Calculated properties

formula  space group  case  theory  ΔH_sol(Sc) [eV]  dissolution energy of scandium at saturation [eV]  Sc-induced volume change per dopant atom [Å3]
diniobium carbide  P-3m1, no. 164  dilute Sc impurity  r2SCAN  0.09  0.43  2.5
Mo4N3  Imm2, no. 44  dilute Sc impurity  r2SCAN  -2.14  1.15  2.5
Ti4N  Cmmm  dilute Sc solute  r2SCAN  0.52  0.54  5.4